Relaxed structures from a DFT study of an O vacancy near the interface of HfO2 on GaN(0001)

They can include metastable forms and reference structures, such as a clean host or a free molecule. Learned potentials proposed many of the starting structures, and made any amorphous part.

A periodic cell (Ga150H8Hf72N150O145, charge +1, net moment 1 μB), relaxed in HSE06:
525
Lattice="11.037 11.47 0 -11.92 11.47 0 0.3635 -0.1144 23.3649" pbc="T T T"
N -2.532 2.6 0.088
N 2.574 3.968 0.124
N -6.598 6.388 0.138
N 4.893 6.377 0.118
N 1.853 7.022 0.134
N -1.219 7.865 0.076
N 4.143 9.328 0.129
N -10.493 10.249 0.116
N 0.99 10.253 0.106
N -5.199 11.886 0.089
N 6.269 11.889 0.082
N -2.967 14.062 0.085
N -6.138 14.846 0.078
N 5.329 14.844 0.083
N 2.123 15.441 0.117
N -0.942 16.185 0.148
N 1.383 18.489 0.142
N -1.681 19.338 0.101
N 0.568 1.586 0.182
N -0.504 4.717 0.159
N -4.48 8.634 0.202
N 6.988 8.617 0.205
N -7.321 9.341 0.23
N 0.125 13.052 0.192
N -3.47 5.634 0.267
N -2.148 10.919 0.326
N 9.321 10.922 0.333
N -3.909 17.097 0.277
N -8.256 12.443 0.363
N 3.227 12.44 0.375
Ga 4.372 4.555 0.728
Ga 0.559 8.422 0.692
Ga -2.652 9.066 0.715
Ga 3.926 16.038 0.729
Ga 0.105 19.895 0.706
Ga -3.098 20.545 0.735
Ga -0.749 2.91 0.828
Ga 1.263 5.263 0.791
Ga -1.641 6.111 0.822
Ga 5.816 10.087 0.824
Ga -8.69 10.594 0.774
Ga 2.786 10.593 0.758
Ga -3.432 12.307 0.794
Ga 8.036 12.314 0.786
Ga -1.187 14.374 0.828
Ga -4.367 15.245 0.785
Ga 7.1 15.257 0.783
Ga 0.818 16.725 0.807
Ga -2.083 17.569 0.829
Ga -4.846 6.858 0.948
Ga 3.549 7.597 0.885
Ga -5.636 10.074 0.853
Ga -6.53 13.091 0.87
Ga 4.945 13.098 0.879
Ga -9.676 13.663 0.905
Ga 1.802 13.663 0.901
Ga 3.094 19.069 0.909
Ga -11.821 11.385 0.993
Ga -0.339 11.379 0.992
Ga -5.283 18.297 0.967
N 4.444 4.572 2.721
N 0.514 8.389 2.698
N -2.596 9.131 2.718
N 2.731 10.659 2.749
N 4 16.042 2.724
N 0.066 19.86 2.708
N -3.046 20.602 2.724
N -0.803 2.998 2.793
N -3.906 3.814 2.753
N 1.357 5.316 2.757
N -1.703 6.1 2.776
N -4.816 6.854 2.849
N 3.581 7.621 2.808
N -5.654 9.973 2.801
N 5.814 9.969 2.772
N -8.753 10.665 2.762
N -3.452 12.228 2.756
N 8.022 12.229 2.751
N -6.543 13.008 2.801
N 4.936 13.009 2.807
N -9.654 13.723 2.835
N 1.825 13.724 2.834
N -1.243 14.47 2.793
N -4.345 15.28 2.756
N 0.913 16.784 2.766
N -2.143 17.567 2.781
N 3.129 19.088 2.828
N -0.375 11.41 2.886
N -5.256 18.32 2.857
N -0.82 22.882 2.886
Ga -2.58 2.533 3.41
Ga 2.693 4.057 3.402
Ga -0.395 4.8 3.407
Ga -3.458 5.587 3.428
Ga 4.883 6.33 3.432
Ga 1.796 7.102 3.393
Ga -1.253 7.892 3.378
Ga -4.346 8.663 3.411
Ga 7.123 8.664 3.41
Ga -7.424 9.417 3.409
Ga 4.052 9.414 3.408
Ga 0.981 10.133 3.421
Ga -2.17 10.906 3.412
Ga 9.305 10.912 3.413
Ga -5.209 11.741 3.43
Ga 6.267 11.738 3.422
Ga -8.312 12.446 3.411
Ga 3.166 12.444 3.405
Ga -3.018 14 3.414
Ga -6.124 14.801 3.397
Ga 5.354 14.805 3.398
Ga 2.253 15.526 3.407
Ga -0.836 16.267 3.417
Ga -3.897 17.05 3.436
Ga 4.445 17.803 3.431
Ga 1.348 18.572 3.407
Ga -1.699 19.36 3.386
Ga 0.537 21.606 3.429
Ga 0.502 1.745 3.468
Ga 0.062 13.213 3.466
N 0.498 1.759 5.406
N 2.706 4.062 5.362
N -0.387 4.815 5.372
N -3.466 5.591 5.379
N 4.91 6.351 5.375
N 1.815 7.11 5.357
N -1.261 7.884 5.35
N -4.346 8.647 5.367
N 7.129 8.647 5.364
N -7.432 9.403 5.365
N 4.048 9.402 5.36
N 0.956 10.155 5.375
N -2.153 10.923 5.365
N 9.324 10.924 5.366
N -5.217 11.708 5.371
N 6.261 11.703 5.364
N -8.317 12.457 5.361
N 3.161 12.456 5.355
N 0.057 13.229 5.404
N -3.02 13.995 5.376
N 8.457 13.995 5.373
N -6.114 14.778 5.351
N 5.364 14.779 5.351
N 2.264 15.533 5.365
N -0.829 16.285 5.379
N -3.907 17.06 5.383
N 4.468 17.822 5.376
N 1.369 18.58 5.368
N -1.706 19.354 5.355
N 0.512 21.626 5.382
Ga 2.277 2.267 5.983
Ga -0.82 3.041 6.031
Ga 4.475 4.569 5.991
Ga 1.377 5.33 6.004
Ga -1.698 6.104 6.006
Ga -4.799 6.869 6.005
Ga 6.678 6.869 6.006
Ga 3.581 7.626 5.998
Ga 0.495 8.379 6.012
Ga -2.586 9.147 6.019
Ga 8.89 9.148 6.021
Ga -5.669 9.918 6
Ga 5.808 9.919 6.001
Ga -8.757 10.673 5.998
Ga 2.723 10.673 5.994
Ga -0.383 11.433 5.993
Ga 11.094 11.434 5.998
Ga -3.456 12.205 6.014
Ga 8.02 12.207 6.011
Ga -6.547 12.98 5.971
Ga 4.931 12.979 5.965
Ga 1.836 13.736 5.981
Ga -1.26 14.509 6.034
Ga -4.345 15.272 5.998
Ga 7.134 15.274 5.995
Ga 4.034 16.041 5.992
Ga 0.934 16.799 6.011
Ga -2.14 17.574 6.013
Ga 3.139 19.097 5.999
Ga 0.05 19.85 6.02
N 2.28 2.269 7.928
N 4.489 4.571 7.934
N -5.677 9.911 7.949
N 5.803 9.911 7.948
N -8.763 10.677 7.946
N 2.719 10.677 7.941
N -0.383 11.453 7.946
N -6.537 12.965 7.911
N 4.944 12.965 7.906
N 1.839 13.739 7.926
N -4.335 15.269 7.95
N 7.144 15.27 7.947
N 4.047 16.041 7.935
N -0.808 3.047 8.005
N 1.38 5.333 7.972
N -1.703 6.103 7.971
N -4.803 6.874 7.967
N 6.676 6.874 7.966
N 3.58 7.626 7.959
N 0.487 8.383 7.971
N -2.586 9.155 7.977
N 8.891 9.156 7.979
N 11.094 11.453 7.951
N -3.453 12.193 7.967
N 8.026 12.195 7.965
N -1.25 14.516 8.007
N 0.937 16.803 7.977
N -2.145 17.573 7.976
N 3.136 19.096 7.962
N 0.043 19.854 7.978
Ga 2.727 4.049 8.543
Ga -8.301 12.471 8.537
Ga 3.179 12.471 8.532
Ga -6.113 14.743 8.534
Ga 5.366 14.745 8.531
Ga 2.286 15.518 8.543
Ga 0.532 1.751 8.592
Ga -0.385 4.847 8.633
Ga -3.476 5.597 8.58
Ga 4.906 6.355 8.59
Ga 1.819 7.121 8.602
Ga -1.282 7.882 8.639
Ga -4.353 8.662 8.629
Ga 7.126 8.661 8.631
Ga -7.436 9.409 8.593
Ga 4.044 9.41 8.591
Ga 0.942 10.183 8.557
Ga -2.124 10.927 8.633
Ga 9.353 10.928 8.635
Ga -5.23 11.686 8.582
Ga 6.25 11.687 8.58
Ga 0.091 13.219 8.589
Ga -3.029 13.974 8.582
Ga 8.45 13.976 8.58
Ga -0.827 16.317 8.637
Ga -3.918 17.065 8.584
Ga 4.464 17.826 8.591
Ga 1.376 18.591 8.605
Ga -1.726 19.352 8.645
Ga 0.498 21.653 8.565
N 2.763 4.039 10.481
N -3.5 5.59 10.532
N 4.032 9.419 10.547
N 0.938 10.2 10.492
N -5.221 11.671 10.528
N 6.261 11.672 10.526
N -8.278 12.48 10.463
N 3.203 12.482 10.457
N -6.105 14.724 10.461
N 5.375 14.726 10.458
N 2.32 15.51 10.481
N -3.941 17.057 10.535
N 0.493 21.669 10.502
N 0.566 1.766 10.569
N -0.374 4.858 10.645
N 4.881 6.356 10.557
N 1.8 7.119 10.586
N -1.289 7.883 10.598
N -4.363 8.678 10.583
N 7.115 8.675 10.584
N -7.451 9.417 10.55
N -2.098 10.936 10.598
N 9.379 10.938 10.601
N 0.125 13.235 10.564
N -3.028 13.953 10.555
N 8.451 13.957 10.553
N -0.818 16.327 10.649
N 4.436 17.827 10.559
N 1.354 18.589 10.59
N -1.733 19.352 10.605
Ga 7.108 15.258 11.049
Ga 2.369 2.27 11.123
Ga -0.805 3.031 11.068
Ga 4.526 4.529 11.112
Ga 1.467 5.282 11.128
Ga -4.812 6.896 11.139
Ga 6.668 6.893 11.142
Ga 0.47 8.452 11.111
Ga -8.773 10.72 11.083
Ga 2.708 10.721 11.075
Ga 1.928 13.739 11.12
Ga -1.246 14.498 11.066
Ga -4.372 15.254 11.052
Ga 4.084 16 11.11
Ga 1.023 16.752 11.129
Ga 0.025 19.921 11.121
Ga 3.568 7.657 11.181
Ga -0.339 11.451 11.245
Ga -3.477 12.137 11.159
Ga 8.002 12.143 11.159
Ga -6.524 12.96 11.159
Ga 4.957 12.962 11.154
Ga 3.121 19.127 11.186
Ga -1.775 6.124 11.29
Ga -2.599 9.16 11.332
Ga 8.877 9.162 11.336
Ga -5.707 9.939 11.26
Ga 5.774 9.941 11.26
Ga 11.138 11.453 11.252
Ga -2.219 17.592 11.298
O -0.879 2.798 12.921
O 2.054 5.273 12.944
H -2.626 9.252 12.889
H 8.848 9.257 12.892
O -8.982 11.034 12.868
O 2.505 11.039 12.857
O -1.322 14.26 12.918
O -4.405 15.149 12.925
O 7.076 15.162 12.923
O -7.121 15.703 12.942
O 4.356 15.701 12.94
O 1.608 16.745 12.946
O 2.501 2.401 13.023
O -5.075 6.899 12.985
O 6.412 6.888 12.988
O 0.643 8.637 12.982
O -6.554 12.743 12.963
O 4.935 12.745 12.957
O 2.06 13.871 13.017
O 0.19 20.101 12.998
O 0.334 0.092 13.129
O -2.206 6.245 13.067
O 3.406 7.863 13.07
O -5.833 9.922 13.123
O 5.662 9.922 13.124
O -0.104 11.558 13.118
O -3.611 12.077 13.085
O 7.874 12.092 13.085
O -2.652 17.712 13.076
O 2.943 19.338 13.075
Hf 1.549 7.063 13.884
Hf -3.102 13.936 13.891
Hf 8.374 13.952 13.898
Hf 1.09 18.52 13.897
Hf 0.697 1.941 13.982
Hf 0.255 13.403 13.979
Hf -5.053 5.107 14.078
Hf -5.484 16.565 14.09
Hf -6.348 8.04 14.177
Hf 5.15 8.038 14.178
Hf -8.002 12.299 14.165
Hf 3.481 12.306 14.156
Hf 3.341 4.35 14.325
Hf -10.256 10.209 14.335
Hf 1.232 10.211 14.326
Hf 2.892 15.816 14.325
O 4.718 6.036 14.627
Hf -4.603 11.079 14.604
Hf 6.883 11.096 14.601
O 4.256 17.51 14.611
O -0.027 6.014 14.696
O -0.479 17.461 14.699
Hf -2.042 6.195 15.001
O -4.682 9.01 14.987
O 6.81 9.02 14.997
O -2.918 15.56 15.05
Hf -2.487 17.656 15.01
O -2.477 4.11 15.056
O 1.444 12.287 15.146
O 1.489 3.421 15.213
O -8.405 10.465 15.172
O 3.095 10.467 15.153
O -10.047 12.293 15.16
O 1.041 14.886 15.201
O -1.012 1.855 15.368
O 2.441 5.928 15.409
O -1.462 13.292 15.357
O 3.536 14.01 15.444
O 1.971 17.381 15.432
O 1.458 8.309 15.457
O -6.35 11.849 15.55
O 5.137 11.862 15.541
O -4.181 13.177 15.497
O 7.303 13.189 15.495
O -7.939 14.001 15.453
O 1 19.756 15.484
O -4.04 6.304 15.563
O -4.481 17.743 15.562
O -0.15 10.171 15.791
O -5.901 15.561 15.796
O 5.586 15.567 15.773
O -0.59 21.648 15.811
O -2.955 10.725 15.876
O 8.54 10.754 15.879
O -7.204 8.387 16.112
O 4.277 8.381 16.105
O -1.792 7.946 16.242
O -2.238 19.42 16.229
Hf 0.712 4.973 16.326
Hf 0.254 16.422 16.337
Hf -3.66 8.852 16.666
Hf 7.84 8.896 16.671
Hf -1.213 11.64 16.671
Hf 10.282 11.673 16.678
Hf -5.884 13.687 16.692
Hf 5.575 13.698 16.695
Hf 4.194 10.401 16.841
Hf -2.094 3.162 16.9
O -1.467 5.306 16.857
Hf -7.294 10.39 16.858
Hf -2.532 14.607 16.893
O -1.943 16.732 16.873
Hf 3.016 7.103 17.009
Hf -9.384 13.696 17.027
Hf 2.078 13.682 17.024
Hf 2.527 18.605 17.003
Hf 0.006 8.571 17.145
O -5.262 10.149 17.16
O 6.224 10.168 17.162
Hf -0.457 20.064 17.172
O 4.194 17.324 17.305
O 2.461 4.373 17.354
Hf -4.821 5.462 17.398
O 4.647 5.872 17.365
O 1.969 15.812 17.383
Hf -5.228 16.922 17.416
O 0.876 6.623 17.455
O 0.403 12.664 17.544
O 0.273 18.073 17.514
O 0.854 1.244 17.568
O -4.365 14.915 17.575
O 7.109 14.937 17.57
O -0.536 15.059 17.603
O -0.102 3.663 17.654
O -8.377 11.996 17.717
O 3.11 11.991 17.686
O 2.071 8.927 17.849
O -4.613 7.496 17.895
O 6.918 7.496 17.875
O 1.605 20.374 17.869
O -2.11 12.906 18.037
O 9.37 12.934 18.031
O -7.498 14.284 18.116
O 3.987 14.308 18.084
O -0.863 10.176 18.177
O -1.325 21.681 18.188
O -5.799 12.386 18.356
O 5.656 12.391 18.353
O -3.299 9.544 18.68
O 8.158 9.571 18.708
Hf 3.85 4.672 18.819
O -3.057 5.845 18.824
O 4.405 9.847 18.849
Hf 3.381 16.205 18.798
O -3.519 17.267 18.841
Hf -1.118 5.604 18.88
O -7.082 9.881 18.868
Hf -1.545 17.101 18.871
O -0.773 7.606 19.114
O 2.628 18.2 19.07
O -1.508 19.128 19.128
Hf 0.05 2.286 19.209
O 3.186 6.819 19.242
Hf -5.102 10.562 19.172
Hf 6.345 10.577 19.183
Hf -0.384 13.716 19.186
O -6.041 16.283 19.248
O 5.427 16.326 19.242
O 1.731 14.138 19.331
O 2.109 2.857 19.358
Hf -7.568 12.575 19.628
Hf 3.849 12.641 19.606
O -1.827 15.193 19.643
O -1.436 3.71 19.662
Hf -3.675 7.583 19.744
Hf -8.64 8.922 19.722
Hf 2.81 8.976 19.656
Hf -4.051 19.058 19.704
Hf -1.827 10.449 19.938
Hf 9.625 10.487 19.957
O -0.09 0.578 20.319
O 2.309 10.761 20.309
O -0.534 12.021 20.311
O 6.303 8.851 20.425
O -9.151 10.702 20.384
O -3.556 11.607 20.434
O 7.889 11.632 20.441
O -5.079 8.923 20.47
O 5.242 11.542 20.74
O -6.362 13.95 20.705
O 5.078 13.982 20.69
O 0.93 16.563 20.729
O -6.194 11.516 20.755
O 0.882 19.355 20.845
O 1.37 5.207 20.9
O -2.392 8.654 20.916
O 3.914 4.682 20.958
O 1.504 7.995 20.969
O 3.461 16.179 20.957
O -2.925 20.209 21
O -1.402 5.891 21.065
O -7.507 7.923 21.142
O -1.843 17.362 21.079
O -4.637 6.456 21.201
O -0.322 9.849 21.239
Hf -5.741 15.843 21.161
Hf 5.694 15.875 21.155
O -5.039 17.911 21.192
O 0.194 2.884 21.294
Hf -0.561 7.808 21.259
O -8.985 12.956 21.308
O -0.23 14.302 21.286
O -3.971 14.861 21.274
O 7.469 14.877 21.282
Hf -1.111 19.308 21.298
O -0.792 21.344 21.252
Hf 2.715 6.445 21.419
O 2.509 12.941 21.37
Hf 1.711 14.805 21.443
Hf 2.17 17.907 21.427
Hf 2.138 3.347 21.458
Hf -4.807 12.789 21.505
Hf 6.622 12.815 21.497
Hf -10.495 11.415 21.625
Hf 0.986 11.423 21.618
Hf -1.503 3.925 21.695
Hf -1.903 15.383 21.675
Hf -5.744 8.028 22.109
Hf 5.842 7.997 22.128
H -3.216 5.763 22.645
H -1.678 10.815 22.683
H 9.796 10.801 22.69
H -7.946 12.432 22.712
H 3.533 12.435 22.724
H -3.645 17.216 22.652
